First-principles data

FeMgO8S2 (space group #12), SL with (m, n) = (1, 1)
functional: PBEsol
computed band gap: 0.22 eV